Simulation summary

PBEsol + defect scattering theory predicts that Al3Li (No. 221) (remark: not checked against measurements; defects are too plentiful for the dilute model) has a residual resistivity per at.% of excess Al (dilute limit, with Al on Li's site as the compensating defect) of 1.72 μΩ cm and a residual resistivity per at.% of excess Li (dilute limit, with Li on Al's site as the compensating defect) of 2.90 μΩ cm. PBE0-D3(BJ)//ωB97X-D3(BJ) predicts that the gas-phase dissociative electron attachment e⁻ + SiMe3(OAc) → SiMe3 + OAc⁻ (remark: not checked against measurements) has a thermochemical threshold energy at 0 K of 1.95 eV. optB88-vdW//r2SCAN+rVV10 predicts that an inhibitor layer of pyridine (bound by pyridine → pyridine*) on amorphous SiO2 film surface with an areal OH density of 4.1/nm² (slab cell with a surface area of 1.45 nm²) (remark: r2SCAN+rVV10 missed its lab check on layers' densities and losses; one patch of a glass that a learned potential made; the slab has a lower form; this layer may not form) has a reaction energy per added molecule (from 0 to 0.7 per nm²) of -1.32 eV and a reaction energy per added molecule (from 0.7 to 1.4 per nm²) of -1.02 eV. r2SCAN+rVV10 gives one Ar atom in amorphous SiCN:H with a hydrogen content of 39 at.% (simulation cell Si36N22C28H54) (transition-state geometry, one cell's bottleneck, ring composition 13 Si, 10 C, 3 N, center 1.73 Å from the nearest unperturbed host atom, shortest guest–host distance 2.40 Å (Ar–H)) (remark: the glass is a bond-switching model; the top is approximate, as no saddle converged) a Bader charge of Ar of -0.02 e, a largest displacement of an atom of the glass of 2.64 Å and a strain energy of the glass of 0.37 eV. HSE06 on r2SCAN geometries predicts that an O atom (bonded to 1 Ga and 2 Zn; 2.49 Å from the defect) at an O vacancy holding one H (charge -1; as H on metal; the missing O was bonded to 2 Ga and 1 Zn; nearest metals Ga at 1.9 Å, Zn at 1.9 Å, Ga at 2.4 Å, Zn at 3.2 Å and Ga at 3.3 Å) in amorphous Ga-Zn oxide (Ga:Zn = 1:1) (remark: such values missed their lab check; a learned potential made the glass; metals trap two of the electrons, and in HSE06 such forms are almost never as stable as charge +1) has a quadrupole coupling C_Q of ¹⁷O of -4.14 MHz. PBE0-D3(BJ) on r2SCAN+rVV10 geometries gives one CO2 molecule in SiN:H (amorphous, H content 20 at.%, model Si44N62H26) (lowest-energy site in one cell, centered 2.11 Å from the nearest atom of the pristine glass, shortest contact O–H 2.07 Å) (remark: not checked against measurements; the glass is a bond-switching model; for the intact gas, which may also react with the glass) a solution energy (from the free gas, negative if bound) of -0.18 eV. r2SCAN+rVV10 gives Hf0.5Zr0.5O2 with the monoclinic P21/c structure and 6.25% cationic substitution by Sn (zero pressure, one Hf15Zr15Sn2O64 SQS) an effective coordination number of Sn of 6.5, a mean bond length of Sn of 2.113 Å, an effective coordination number of Hf of 6.7, a mean bond length of Hf of 2.128 Å, an effective coordination number of Zr of 6.7 and a mean bond length of Zr of 2.140 Å. r2SCAN gives a Zn atom (neighbours O at 1.90, 1.96 and 2.02 Å; nearest metal In at 3.03 Å; 1.89 Å from the defect) at an O vacancy (charge +1; the missing O was bonded to 2 In and 2 Zn; nearest metals Zn at 1.9 Å, In at 2.1 Å, In at 2.4 Å, Ga at 3.0 Å and Zn at 3.4 Å) in InGaZnO4 (amorphous) (remark: a learned potential made the glass; it may ionize in a larger cell; this form is never the stable one in HSE06) a net s spin on the atom (in its PAW sphere) of 0.044 electrons, a net p spin on the atom (in its PAW sphere) of 0.040 electrons and a net d spin on the atom (in its PAW sphere) of 0.007 electrons. r2SCAN with HSE06 band edges predicts that the point defect Re_Si in 4H-carborundum (No. 186) (lattice site of multiplicity 2 and Wyckoff letter b, bonded to 4 C, bond lengths averaging 1.89 Å) (remark: spin-orbit coupling matters here, and is left out; less sure for a partly filled d or f shell; the host's gap may be too narrow) has a transition level above valence band (+2/+1) of 0.39 eV, a transition level below conduction band (+2/+1) of 2.75 eV, a transition level above valence band (+1/0) of 2.08 eV, a transition level below conduction band (+1/0) of 1.06 eV, a transition level above valence band (0/-1) of 2.67 eV and a transition level below conduction band (0/-1) of 0.47 eV. r2SCAN+rVV10 gives polar orthorhombic ZrO2 (space group Pca2_1) with 3.12% of the cations replaced by Zn and 3.12% by W (zero stress, single Zr30ZnWO64 SQS, single domain, axis 1 ∥ long axis, axis 3 ∥ P (fluorite reference)) (remark: not checked against measurements) a piezoelectric constant d33 of -2.7 pm/V, a piezoelectric constant d31 of -4.6 pm/V, a piezoelectric constant d32 of -3.1 pm/V, a piezoelectric constant d15 of -3.8 pm/V, a piezoelectric constant d24 of 8.4 pm/V and a piezoelectric constant d33,f of a clamped film (along c) of -4.97 pm/V. r2SCAN gives Mg solute at the Σ5(210)[001] STGB in fcc Ir (ground-state solute position, one solute per 0.83 nm² of boundary) a shortest Mg-Ir distance from the solute of 2.84 Å, a Bader charge of the Mg solute of 1.65 e and a Voronoi volume of the Mg solute of 17.5 Å³. r2SCAN+rVV10 gives Al-substituted rutile TiO2 (8-f.u. supercell, 2 Al_Ti, 1 oxygen vacancy) (lowest-energy arrangement considered, +1% biaxial epitaxial strain, (100) film, SG P1) (remark: not checked against measurements) a share of O in the valence band edge of 0.98, a share of Ti in the conduction band edge of 0.89 and a share of O in the conduction band edge of 0.09.